Simulation summary

formula  system  theory  remark  lowest-energy charge state with the Fermi level at the Al<sub>0.25</sub>Ga<sub>0.75</sub>N valence band edge [e]  stable charge q at the Al<sub>0.25</sub>Ga<sub>0.75</sub>N conduction-band edge Fermi level position [e]
a Ga vacancy near the interface of SiO2 on the polar faces of Al0.25Ga0.75N  1.2 Å into the Al0.25Ga0.75N from interface 2, the N face, (000-1), of Al0.25Ga0.75N against SiO2, at a site bonded to 4 N  HISS  one site in one model; shallow levels aren't counted; the defect moves or rebonds away from this site; includes a wider rearrangement of the stack  4  -3